Computed values

r²SCAN+rVV10 predicts that the reaction RuO4 → Ru* + O* + O* + O* + O* (in which further bonds part too) on clean (110) facet of Ta (slab cell with a surface area of 1.23 nm²) (remark: a structure isn't fully relaxed; other bonds change too) has a Bader charge of the reacting Ta atom at the transition state of 0.82 e, a Bader charge of the reacting Ru atom at the transition state of 0.28 e and a Bader charge of the reacting O atom at the transition state of -1.24 e. r²SCAN+rVV10 gives the reaction TaCl5 → TaCl4* + Cl* at a full inhibitor layer of butanethiol (bound by BuSH → C4H9S* + ½ H2; 5.7 per nm²) on bare Ru(0001) (1.57 nm² cell) (remark: an unconfirmed saddle; the inhibitors move aside, over an unknown barrier) a Bader charge of the reacting Ta atom at the transition state of 2.11 e and a Bader charge of the reacting Cl atom at the transition state of -0.56 e. r²SCAN+rVV10 predicts that the reaction Hf(NMe2)4 → C8H23HfN4* + H* (by C-H scission, on the surface's metal atoms; Hf(NMe2)4 = tetrakis(dimethylamido)hafnium) at a full inhibitor layer of bis(dimethylamino)dimethylsilane (bound by SiMe2(NMe2)2 → SiC4H12N* + C2H6N*; 1.3 per nm²) on bare TaN(100) (cubic, distorted) (slab cell with a surface area of 1.54 nm²) (remark: its electronic state is in doubt; the ideal slab's distortion is peculiar to this cell) has a Bader charge of the reacting Ta atom at the transition state of 1.99 e, a Bader charge of the reacting C atom at the transition state of 0.35 e and a Bader charge of the reacting H atom at the transition state of -0.41 e.